Crystal  Symmetry  System  Functional  Magnetization M [μB/atom]
Cd3MnS3Se  Amm2  +2% biaxial strain in the (001) plane  PBEsol+SOC  0.62